| Formula | Case | Theory | Remark | log10(kf/s⁻¹) at 200 °C | log10(kf/s⁻¹) at 300 °C | log10(kf/s⁻¹) at 400 °C |
|---|---|---|---|---|---|---|
| the reaction Rh(C2H4)2(Cp)* → Rh(C2H4)(Cp)* + C2H4* on Rh(211) precovered with 7.9 NH per nm² | 1.78 nm² cell | harmonic transition-state theory on r2SCAN+rVV10//rev-vdW-DF2 | the same calculation in rev-vdW-DF2 missed its lab check on clean surfaces' barriers; the layer rearranges into a higher form than its reference, and a lower one may exist; the slab's lower magnetic state isn't used; may be too fast, as any rise to the separated fragments isn't counted | 5.2 | 6.1 | 6.8 |
| the reaction Ir(acac)3* → Ir(acac)2* + acac* on Ir(211) precovered with 5.5 H per nm² | 1.82 nm² cell, acac: acetylacetonate | harmonic transition-state theory on rev-vdW-DF2 | this method missed its lab check on clean surfaces' barriers; DFT didn't follow the whole path; may be too fast, as any rise to the separated fragments isn't counted | 2.3 | 4.5 | 6.0 |